Calculations on a surface Mg atom (bonded to 5 O; 2.2 Å below the adsorbate-free surface's top heavy atom) beside the adsorbed product of the step Si2Cl6 → SiCl3* + SiCl3* (SiCl3 = trichlorosilyl) on clean (100)-oriented MgO surface (coverage 0.71 × 10¹⁴ cm⁻²) with r2SCAN+rVV10 (remark: the product may have lower forms) yield a shortest bond length Mg-O of 2.00 Å and a longest bond length Mg-O of 2.07 Å.